## Ba2GeSi3O10 [P21]
DFT (r2SCAN) results
formation energy per atom: -2.93 eV per atom

## AlZrMg2 [P4/mmm]
DFT (r2SCAN) results
formation energy per atom: -0.22 eV per atom